Relaxed structures from a DFT study of Mn on Al's site at the As core of the 90° Shockley partial in AlAs (F-43m)

They can include metastable forms and reference structures, such as a clean host or a free molecule. Learned potentials proposed many of the starting structures, and made any amorphous part.

The defect in the dipole's cell (Al287As288Mn, net moment 4 μB), relaxed in r2SCAN:
576
Lattice="19.6482 -19.728 0.0167 22.0094 19.728 -0.0284 0 0 16.0645" pbc="T T T"
Al 22.728 -16.02 0.011
Al 17.996 -12.742 0.009
As 10.989 -10.264 0.022
As 17.976 -10.275 0.006
Al 20.299 -9.452 0.005
As 20.343 -6.989 0.005
As 27.237 -6.995 0.002
Al 22.663 -6.159 0.002
Al 29.549 -6.2 0.023
Al 8.613 -6.13 0.016
As 36.288 -3.818 0.003
As 8.522 -3.669 0.017
As 22.799 -3.696 -0.002
As 29.63 -3.735 0.018
Al 3.816 -2.864 0.009
Al 18.214 -2.874 0
As 18.574 -0.429 -0.005
Al 1.106 0.418 0.008
Al 7.932 0.421 0.048
As 35.443 2.806 -0.009
As 21.194 2.873 -0.006
Al 23.527 3.713 -0.009
Al 16.686 3.755 -0.003
As 30.639 6.148 0.047
As 16.751 6.195 0.006
As 23.636 6.172 -0.002
Al 19.051 6.999 0
Al 25.968 6.989 0.003
Al 32.984 6.971 0
As 12.155 9.425 -0.009
As 19.069 9.448 0.007
As 26.001 9.455 0
Al 14.459 10.219 0.028
Al 21.369 10.281 -0.003
Al 28.327 10.284 0.012
As 21.326 12.741 -0.007
As 28.3 12.751 -0.006
Al 16.726 13.472 0.003
Al 23.632 13.567 -0.011
As 23.517 16.027 -0.024
Al 18.885 16.828 -0.019
As 3.452 -0.415 0.062
Al 30.631 3.665 0.068
As 14.432 12.66 0.073
Al 13.987 0.621 0.228
Al 31.954 -2.989 0.254
As 32.527 -0.611 0.819
Al 11.631 0.618 1.392
As 34.817 -0.642 1.789
As 12.257 -3.582 1.864
As 28.863 -0.467 1.936
Al 24.378 0.427 1.929
As 10.967 2.942 1.923
As 16.968 -16.848 2.007
Al 19.28 -16.018 2.014
As 19.17 -13.56 2.014
As 26.063 -13.522 1.992
Al 14.47 -12.771 2.016
Al 21.48 -12.736 2.012
As 14.474 -10.284 2.013
As 21.451 -10.277 2.01
As 28.337 -10.273 1.998
Al 16.81 -9.454 2.016
Al 30.652 -9.519 2.01
Al 9.828 -9.403 2.034
Al 23.758 -9.446 2.01
As 30.647 -7.089 2.016
As 16.858 -6.982 2.02
As 23.793 -6.99 2.008
As 9.842 -6.908 2.022
Al 19.196 -6.164 2.014
Al 26.104 -6.179 2.005
Al 12.192 -6.071 1.955
As 5.033 -3.669 2.025
As 19.334 -3.7 2.017
As 26.205 -3.718 1.998
Al 35.165 -3.069 2.034
Al 21.676 -2.862 2.002
Al 28.515 -2.924 2.01
Al 14.696 -2.829 1.986
As 22.022 -0.412 1.984
Al 17.529 0.416 2.025
Al 39.324 0.427 1.968
As 4.225 2.873 1.999
As 17.762 2.871 2.006
As 24.692 2.878 1.99
Al 34.181 3.566 2.009
Al 20.071 3.704 2.006
Al 27.062 3.68 1.995
Al 6.484 3.762 1.963
Al 13.234 3.805 1.977
As 34.144 6.073 1.998
As 13.295 6.235 2.007
As 20.178 6.162 2.009
As 27.139 6.152 2.008
Al 8.711 7.018 1.958
Al 15.606 6.989 2.015
Al 22.489 6.999 2.006
As 15.614 9.429 2.033
As 22.523 9.461 2.007
As 29.511 9.461 2.024
Al 17.912 10.247 2.018
Al 24.84 10.29 2.007
As 17.874 12.697 2.022
As 24.812 12.755 2
Al 20.16 13.546 2.004
Al 27.131 13.593 2.004
As 20.044 16.004 1.99
Al 22.328 16.849 1.984
As 22.002 19.304 1.984
Al 32.944 -6.32 2.13
Al 7.357 -2.801 2.058
As 15.238 -0.422 2.064
Al 4.639 0.429 2.051
As 31.748 2.785 2.136
Al 29.481 6.976 2.053
As 7.025 -0.349 2.175
As 32.907 -3.896 2.278
Al 31.106 0.394 2.496
As 11.795 -0.396 3.705
Al 11.192 -2.777 3.932
As 38.134 -0.428 3.928
Al 27.71 0.416 3.889
Al 35.752 0.403 3.893
As 20.439 -16.851 4.022
Al 22.737 -16.02 4.024
As 15.674 -13.571 4.02
As 22.627 -13.565 4.021
Al 17.999 -12.744 4.02
Al 24.924 -12.737 4.015
As 10.991 -10.279 4.033
As 17.979 -10.28 4.019
As 24.885 -10.287 4.016
Al 20.301 -9.457 4.018
Al 27.188 -9.489 4.009
Al 13.315 -9.409 4.013
As 27.189 -7.051 4.015
As 20.346 -6.995 4.017
As 13.339 -6.916 3.994
Al 29.506 -6.333 4.023
Al 22.663 -6.162 4.014
Al 15.699 -6.129 4.025
Al 8.684 -6.018 4.034
As 29.496 -3.914 4.007
As 15.802 -3.658 4.034
As 22.791 -3.703 4.009
As 8.714 -3.498 4.036
Al 3.796 -2.872 4.024
Al 18.188 -2.858 4.021
Al 25.112 -2.877 4.003
As 3.455 -0.419 4.019
As 25.403 -0.421 3.973
Al 1.128 0.424 4
Al 14.091 0.407 4.049
Al 20.913 0.421 4.019
As 28.211 2.842 4.029
As 35.447 2.849 4.002
As 14.324 2.872 3.968
As 21.205 2.873 4.01
As 7.568 3.017 3.997
Al 16.625 3.692 4.007
Al 23.537 3.71 4
Al 37.786 3.693 3.984
Al 9.865 3.799 3.954
As 16.722 6.147 4.021
As 9.857 6.238 3.961
As 23.647 6.174 4.009
Al 12.155 7.023 4.01
Al 19.028 6.97 4.016
Al 25.978 7.001 4.011
Al 32.99 6.953 4.013
As 19.057 9.424 4.021
As 12.15 9.455 4.018
As 26.022 9.475 4.011
Al 21.358 10.268 4.015
Al 28.351 10.324 4.022
As 21.319 12.727 4.011
As 28.359 12.812 4.008
Al 16.729 13.487 4.04
Al 23.623 13.558 4.005
As 23.503 16.017 3.994
Al 18.888 16.846 3.991
As 36.298 -3.789 4.063
As 18.564 -0.414 4.069
Al 30.626 3.626 4.137
As 30.644 6.113 4.079
Al 14.469 10.202 4.052
As 14.455 12.632 4.099
Al 8.034 0.622 4.25
Al 31.711 -3.043 4.266
As 31.18 -0.627 4.823
Al 10.38 0.617 5.404
As 28.866 -0.618 5.784
As 34.813 -0.486 5.934
Al 39.308 0.419 5.94
As 10.977 2.947 5.94
As 16.955 -16.855 6.024
Al 19.273 -16.026 6.03
As 19.162 -13.566 6.032
As 26.063 -13.52 6.036
Al 14.509 -12.729 6.03
Al 21.474 -12.744 6.03
As 14.491 -10.256 6.019
As 21.443 -10.284 6.029
As 28.339 -10.271 6.019
Al 23.749 -9.457 6.022
Al 30.65 -9.497 6.045
Al 9.829 -9.411 6.041
Al 16.825 -9.444 6.026
As 16.869 -6.979 6.02
As 23.776 -7.004 6.025
As 9.842 -6.915 6.037
Al 19.205 -6.163 6.023
Al 26.087 -6.212 6.025
Al 12.19 -6.072 6.022
As 26.16 -3.761 6.022
As 5.013 -3.695 6.023
As 19.34 -3.704 6.019
As 12.249 -3.579 6.023
Al 28.471 -3.038 6.008
Al 21.681 -2.867 6.019
Al 35.13 -2.95 6.042
Al 7.328 -2.821 6.028
As 22.026 -0.419 6.022
Al 24.349 0.44 5.998
As 4.218 2.882 6.022
As 17.741 2.864 6.019
As 24.675 2.888 6.016
Al 13.266 3.739 5.98
Al 20.061 3.692 6.014
Al 27.032 3.704 6.014
Al 34.275 3.688 6.048
Al 6.487 3.762 6.031
As 13.29 6.185 6.004
As 20.172 6.153 6.022
As 27.13 6.17 6.025
As 34.194 6.156 6.023
Al 8.714 7.015 5.982
Al 15.596 6.972 6.032
Al 22.485 6.989 6.016
As 22.52 9.451 6.02
As 29.508 9.466 6.034
Al 17.913 10.232 6.031
Al 24.836 10.278 6.018
As 17.884 12.679 6.035
As 24.804 12.741 6.011
Al 20.163 13.55 6.018
Al 27.121 13.575 6.009
As 20.047 16.012 6.002
Al 22.332 16.856 6.001
As 22.015 19.315 5.976
As 30.644 -7.062 6.054
Al 32.948 -6.298 6.113
Al 14.664 -2.806 6.062
As 6.783 -0.412 6.102
Al 4.495 0.426 6.056
Al 17.383 0.419 6.069
Al 29.475 6.984 6.062
As 15.612 9.414 6.057
As 32.911 -3.86 6.2
As 14.992 -0.356 6.183
As 31.942 2.833 6.168
Al 32.597 0.451 6.498
As 10.227 -0.411 7.708
Al 10.845 -2.802 7.941
As 25.546 -0.415 7.95
Al 27.931 0.422 7.912
Al 35.96 0.39 7.9
As 20.433 -16.853 8.04
Al 22.729 -16.019 8.044
As 15.676 -13.561 8.043
As 22.631 -13.559 8.039
Al 18.001 -12.737 8.042
Al 24.919 -12.697 8.032
As 17.977 -10.272 8.039
As 24.898 -10.249 8.032
Al 20.3 -9.451 8.037
Al 27.209 -9.451 8.027
Al 13.323 -9.435 8.032
As 13.367 -6.957 8.01
As 20.342 -6.988 8.037
As 27.233 -6.998 8.035
Al 15.718 -6.154 8.032
Al 22.662 -6.16 8.034
Al 8.613 -6.13 8.047
As 36.282 -3.801 8.03
As 8.523 -3.67 8.049
As 15.851 -3.695 8.029
As 22.794 -3.697 8.031
Al 3.819 -2.863 8.041
Al 18.213 -2.875 8.033
Al 25.119 -2.863 8.024
As 18.572 -0.43 8.027
As 38.271 -0.437 7.976
Al 1.113 0.42 8.04
Al 20.896 0.422 8.014
As 35.469 2.827 8.045
As 7.626 2.887 8.013
As 21.193 2.873 8.025
As 28.239 2.863 8
As 14.391 3.018 8.017
Al 23.524 3.714 8.022
Al 37.793 3.702 8.02
Al 9.878 3.779 7.955
Al 16.686 3.754 8.03
As 9.853 6.218 7.985
As 16.752 6.194 8.041
As 23.634 6.173 8.029
Al 12.16 6.99 8.013
Al 19.052 6.996 8.033
Al 25.964 6.99 8.033
Al 32.987 6.964 8.037
As 12.156 9.426 8.023
As 19.071 9.445 8.04
As 26 9.456 8.03
Al 21.37 10.28 8.029
Al 28.325 10.287 8.038
As 21.329 12.739 8.026
As 28.3 12.753 8.024
Al 16.724 13.48 8.033
Al 23.635 13.567 8.021
As 23.521 16.027 8.009
Al 18.887 16.827 8.013
As 10.989 -10.27 8.054
Al 29.544 -6.21 8.057
As 29.61 -3.745 8.053
As 3.458 -0.414 8.094
Al 7.932 0.421 8.081
Al 30.638 3.631 8.131
As 30.647 6.119 8.066
Al 14.46 10.219 8.063
As 14.433 12.663 8.111
Al 31.931 -3.015 8.27
Al 13.987 0.621 8.262
As 32.481 -0.607 8.784
Al 11.632 0.618 9.422
As 34.783 -0.62 9.798
As 12.257 -3.581 9.896
As 16.973 -16.846 10.048
As 19.171 -13.558 10.047
As 26.064 -13.521 10.024
Al 21.481 -12.735 10.046
As 14.474 -10.283 10.046
As 21.451 -10.276 10.043
As 28.338 -10.272 10.03
Al 16.811 -9.453 10.049
Al 30.653 -9.517 10.043
Al 23.758 -9.446 10.043
As 23.792 -6.99 10.041
Al 19.196 -6.164 10.047
Al 26.102 -6.18 10.04
Al 12.193 -6.07 9.987
As 26.201 -3.72 10.033
Al 21.675 -2.863 10.037
Al 14.697 -2.829 10.018
As 28.843 -0.47 9.963
As 22.017 -0.412 10.017
Al 24.37 0.429 9.966
Al 39.332 0.43 9.999
As 4.226 2.873 10.032
As 10.967 2.942 9.955
As 17.763 2.87 10.039
As 24.689 2.88 10.019
Al 20.071 3.703 10.038
Al 27.057 3.684 10.031
Al 6.484 3.763 9.996
Al 13.234 3.806 10.009
As 34.145 6.075 10.037
As 13.295 6.236 10.039
As 20.179 6.16 10.041
As 27.137 6.156 10.035
Al 8.711 7.019 9.991
Al 15.606 6.99 10.048
Al 22.489 6.998 10.04
As 22.524 9.46 10.04
As 29.51 9.465 10.045
Al 17.912 10.247 10.047
Al 24.841 10.29 10.039
As 17.875 12.696 10.046
As 24.813 12.755 10.033
Al 20.161 13.545 10.034
Al 27.132 13.593 10.036
As 20.047 16.003 10.019
Al 22.33 16.849 10.014
As 22.008 19.304 10.011
Al 19.284 -16.016 10.05
Al 14.471 -12.769 10.053
Al 9.829 -9.402 10.064
As 30.646 -7.087 10.05
As 16.857 -6.981 10.053
As 9.843 -6.907 10.053
As 5.034 -3.669 10.058
As 19.333 -3.7 10.051
Al 35.151 -3.052 10.056
Al 28.51 -2.926 10.055
Al 7.358 -2.801 10.09
As 15.24 -0.423 10.096
Al 4.641 0.429 10.085
Al 17.531 0.415 10.059
Al 34.183 3.569 10.061
Al 29.479 6.982 10.068
As 15.613 9.431 10.067
Al 32.938 -6.302 10.161
As 7.026 -0.349 10.208
As 31.749 2.783 10.185
As 32.891 -3.871 10.308
Al 31.076 0.396 10.53
As 11.795 -0.395 11.736
As 38.135 -0.429 11.942
Al 27.711 0.419 11.929
Al 24.924 -12.737 12.048
As 24.885 -10.287 12.048
Al 27.189 -9.488 12.042
Al 13.316 -9.405 12.047
As 27.19 -7.05 12.048
As 20.346 -6.995 12.049
As 13.34 -6.912 12.027
Al 22.663 -6.162 12.047
As 29.507 -3.913 12.042
As 22.793 -3.702 12.043
Al 25.114 -2.874 12.039
Al 11.193 -2.776 11.964
As 25.402 -0.418 12.005
Al 1.127 0.423 12.033
Al 35.745 0.39 11.96
As 14.324 2.872 12
As 21.206 2.873 12.043
As 7.568 3.017 12.029
Al 16.626 3.692 12.04
Al 23.538 3.709 12.034
Al 37.773 3.688 12.022
Al 9.865 3.8 11.986
As 9.857 6.238 11.994
As 23.649 6.174 12.042
Al 12.155 7.024 12.042
Al 19.029 6.971 12.048
Al 25.98 7.002 12.044
As 26.023 9.476 12.043
Al 21.358 10.268 12.047
As 21.319 12.727 12.043
As 28.36 12.812 12.039
Al 23.623 13.558 12.038
As 23.502 16.017 12.026
Al 18.885 16.846 12.017
As 20.44 -16.852 12.057
Al 22.737 -16.02 12.058
As 15.672 -13.573 12.055
As 22.627 -13.565 12.054
Al 17.997 -12.746 12.054
As 10.992 -10.271 12.065
As 17.979 -10.281 12.052
Al 20.3 -9.457 12.051
Al 29.506 -6.328 12.058
Al 15.7 -6.127 12.058
Al 8.685 -6.017 12.065
As 36.297 -3.796 12.074
As 15.803 -3.657 12.067
As 8.714 -3.497 12.069
Al 3.795 -2.873 12.056
Al 18.188 -2.858 12.054
As 3.455 -0.42 12.051
As 18.565 -0.414 12.103
Al 14.091 0.407 12.081
Al 20.915 0.421 12.055
As 35.436 2.84 12.052
As 28.207 2.85 12.054
As 16.723 6.147 12.053
As 30.633 6.15 12.092
Al 32.986 6.963 12.05
As 19.057 9.425 12.051
As 12.15 9.456 12.051
Al 14.465 10.213 12.082
Al 28.353 10.324 12.051
As 14.449 12.644 12.129
Al 16.728 13.486 12.062
Al 30.612 3.675 12.174
Al 31.708 -2.993 12.305
Al 8.034 0.622 12.284
As 31.237 -0.583 12.839
Al 10.379 0.616 13.436
As 28.899 -0.613 13.793
Al 28.483 -3.024 14.037
As 34.817 -0.549 13.956
Al 24.358 0.438 14.035
Al 39.296 0.411 13.972
As 10.977 2.947 13.972
As 24.676 2.888 14.049
Al 13.266 3.74 14.011
Al 20.062 3.694 14.048
Al 27.033 3.704 14.045
As 13.29 6.186 14.036
Al 8.714 7.015 14.014
Al 22.487 6.989 14.05
As 24.803 12.741 14.044
Al 20.16 13.551 14.049
Al 27.122 13.572 14.042
As 20.042 16.012 14.032
Al 22.327 16.856 14.032
As 22.009 19.314 14.006
As 16.95 -16.86 14.057
Al 19.267 -16.029 14.062
As 19.161 -13.568 14.064
As 26.063 -13.52 14.069
Al 14.504 -12.726 14.062
Al 21.473 -12.745 14.063
As 14.492 -10.252 14.051
As 21.443 -10.285 14.061
As 28.339 -10.271 14.051
Al 23.75 -9.456 14.055
Al 30.649 -9.495 14.078
Al 9.83 -9.405 14.073
Al 16.825 -9.442 14.058
As 30.645 -7.061 14.087
As 16.87 -6.978 14.053
As 23.779 -7.003 14.057
As 9.842 -6.91 14.07
Al 32.943 -6.278 14.147
Al 19.206 -6.162 14.056
Al 26.09 -6.208 14.058
Al 12.19 -6.07 14.055
As 26.17 -3.758 14.054
As 5.012 -3.698 14.056
As 19.342 -3.703 14.052
As 12.25 -3.577 14.056
Al 35.153 -2.963 14.069
Al 21.682 -2.866 14.053
Al 7.327 -2.821 14.06
Al 14.664 -2.805 14.095
As 6.781 -0.412 14.135
As 22.032 -0.418 14.056
Al 4.493 0.425 14.089
Al 17.383 0.42 14.102
As 4.218 2.881 14.055
As 17.743 2.865 14.051
Al 34.209 3.687 14.075
Al 6.487 3.762 14.064
As 20.173 6.154 14.054
As 27.132 6.171 14.058
As 34.194 6.163 14.055
Al 15.595 6.974 14.062
Al 29.474 6.996 14.094
As 15.611 9.417 14.085
As 22.52 9.451 14.053
As 29.507 9.475 14.066
Al 17.912 10.234 14.061
Al 24.838 10.277 14.051
As 17.881 12.68 14.062
As 32.915 -3.845 14.233
As 14.993 -0.356 14.215
As 31.868 2.907 14.162
Mn 32.63 0.543 14.602
As 10.228 -0.411 15.741
Al 27.966 0.418 15.924
Al 35.936 0.357 15.904
As 13.368 -6.955 16.042
Al 10.845 -2.802 15.973
As 25.568 -0.414 15.984
As 38.266 -0.438 16.013
Al 20.899 0.422 16.047
As 7.627 2.886 16.045
As 28.239 2.865 16.032
As 14.391 3.018 16.049
Al 37.767 3.69 16.044
Al 9.878 3.779 15.986
As 9.853 6.217 16.017
Al 12.16 6.99 16.045
As 20.432 -16.854 16.071
As 15.671 -13.569 16.072
As 22.631 -13.559 16.071
Al 24.919 -12.697 16.064
As 24.9 -10.248 16.064
Al 13.324 -9.431 16.064
Al 27.21 -9.448 16.058
Al 15.719 -6.153 16.064
As 15.851 -3.693 16.061
Al 25.125 -2.859 16.053
